DFT results

Formula, Space group, Method, Cell volume per atom [Å3/atom]
Ni₃Pt₂B₂, #12, DFT-PBEsol, 10.3